Computed values

rev-vdW-DF2 gives CoCp2 adsorbed on bare Pd(111) (coverage 0.95 per nm², intact) (remark: partly dissociated, with a bond stretched by over 18%) a shortest bond from adsorbate Co to surface Pd of 2.39 Å.